Calculated properties

Compound & Space group & System & Functional & Remark & Result \\
\hline
MgNiSc$_2$ & P4/mmm, #123 & $\mathrm{Pb_{Mg}}$ defect, substituted fraction x = 1/8 & SevenNet-0 (machine-learned potential) & - & substitution energy -1.0 eV \\
ordered CdSiP$_{1.5}$As$_{0.5}$ & C2, #5 & $\mathrm{Sn_{Si}}$ defect, 8.33% Sn-doped & HSE06 & - & calculated widest gap near the Fermi level 1.931 eV; calculated gap between filled and empty levels 1.931 eV \\
Te$_2$Y & P4/nmm, #129 & neutral $\mathrm{Te_{Y}}$ defect, periodic cell with 24 atoms & PBEsol & doubtful: the cell's symmetry or starting geometry may have kept it from a lower structure & density of states within about 0.4 eV of the Fermi level 0.318 states/eV per atom \\
Al$_3$Ru$_4$W & I4/mmm, #139 & $\mathrm{Cd_{Al}}$ defect (site 1 of 2), substituted fraction x = 1/12 & r2SCAN & - & lattice constant a 4.279 Å; lattice constant c 12.08 Å; mean distance from the doped site to its 8 nearest neighbours 2.680 Å; change in volume per atom 1.125 % \\